r²SCAN + T-matrix and Boltzmann transport run on 4H-SiC (P6₃mc), gallium incorporated on the carbon sublattice (Ga_C), 4H, C(h) site, charge state +2, 3 unpaired electrons, free-carrier scattering neglected, defect concentration 1×10²⁰ cm⁻³, directionally averaged (remark: this method missed its lab check on dopants that give free carriers; the defect's scattering is probably a little low; leaves out scattering by the defect's spin or reorientation) finished: lattice thermal conductivity at room temperature with a boundary scattering length of 20 nm = 23.9 W/mK, lattice thermal conductivity at room temperature with a boundary scattering length of 100 nm = 49.5 W/mK, lattice thermal conductivity at room temperature with a boundary scattering length of 1000 nm = 82.4 W/mK
r²SCAN + T-matrix and Boltzmann transport run on alpha-Al2O3 (R-3c), Mn on Al's site, charge +1, 3 unpaired electrons, no free-carrier scattering, averaged over directions (remark: this method missed its lab check on dopants that give free carriers; the defect's scattering is probably a little low; leaves out scattering by the defect's spin or reorientation) finished: phononic thermal conductivity at room temperature with 1 × 10¹⁷ defects per cubic centimeter = 39.5 W/mK, phononic thermal conductivity at room temperature with 1 × 10¹⁸ defects per cubic centimeter = 39.5 W/mK, lattice thermal conductivity κl (300 K, 1e19 defects/cm³) = 39.1 W/mK, lattice thermal conductivity (LTC) with 1 × 10^20 defects/cm^3 at room temperature = 36.3 W/mK, κL at room temperature with 1 × 10²¹ defects/cm³ = 25.3 W/mK